free-standing ZrO$_2$ slab (parent phase: polar orthorhombic Pca21, orientation: (101), cation layers: 8), polar axis c, with 3 × (O replaced by 2 F) on each face per 37 Å² cell / r2SCAN on r2SCAN+rVV10 geometries (remark: not checked against measurements; it may have no barrier to the lower form; only metastable) / vacuum level difference between the polar faces (positive minus negative) -1.28 eV
free-standing HfO$_2$ slab (parent phase: polar orthorhombic Pca21, orientation: (011), cation layers: 8), polar axis c, with 4 H2O taken up on each face and 1 × (H⁺ taken off on the positive face and H⁺ added on the negative face) per 37 Å² cell / PBEsol on r2SCAN+rVV10 geometries (remark: not checked against measurements; some molecules are loosely bound and turn easily; sensitive to the arrangement of H) / vacuum level difference between the polar faces (positive minus negative) 0.73 eV
free-standing Hf$_{0.5}$Zr$_{0.5}$O$_2$ slab (parent phase: polar orthorhombic Pca21, orientation: (101), cation layers: 6), polar axis c, Hf and Zr in alternate planes, 1×2 cell, with 1 × (O²⁻ added on the positive face and O²⁻ taken off on the negative face) per 74 Å² cell / PBEsol on r2SCAN+rVV10 geometries (remark: not checked against measurements) / vacuum level difference between the polar faces (positive minus negative) 0.32 eV